DFT results

Within r2SCAN+rVV10, monoclinic Ga19P7Se13 (Cm) is found to have a decomposition energy ΔE_d (compound minus competing phases) of 23 meV per atom.
Within r2SCAN with spin-orbit coupling, hexagonal Ba2PtIn2As3 (P-6m2) is found to have an average spin splitting at the Fermi level (r2SCAN) of 130 meV.
rhombohedral GeAs2Se4 (R-3m) was studied in r2SCAN+rVV10, where its E_f equals -0.12 eV atom⁻¹.
Within G0W0@r2SCAN (with r2SCAN's spin-orbit coupling added), α-PbO2-type germanium oxide (Pbcn) is found to have a calculated direct QP gap (G₀W₀+SOC) of 4.71 eV and a lowest direct bandgap relative to the fundamental bandgap (one-shot GW with spin-orbit interaction) of 0.00 eV.
Within r2SCAN, MoRe3B4 (P-3m1) is found to have a modulus of rigidity (G) of 216 GPa and a modulus of elasticity of 535 GPa.
Within r2SCANh, tetragonal divanadium hydride (V2H) (P4_2/mnm) is found to have a magnetization M of 0.10 μ_B/atom.
Within r2SCAN, Au3Sn (Pm-3m) is found to have a density ρ of 15.47 g/cc, a decomposition energy ΔE_d (compound minus competing phases) of 104 meV per atom, a cohesive energy of 3.34 eV atom⁻¹ and a total density of states (TDOS) at E_F of 0.34 per eV per atom.
Within r2SCAN, rhombohedral Mg4Ni6Ge2AsO16 (R3m) (remark: the magnetic order is undecided) is found to have a maximum atomic magnetic moment μ_max of 1.56 μB, a magnetic polarization J of 0.00 T, a magnitude of the spin polarization at the Fermi level of 0.00 % and an energy of the lowest non-ferromagnetic order relative to the ferromagnetic state of -27 meV per magnetic atom.